We ran r2SCAN+rVV10 on tetragonal ZrPbO4 (space group I41/a, No. 88) and found that its formation energy is -2.38 eV per atom.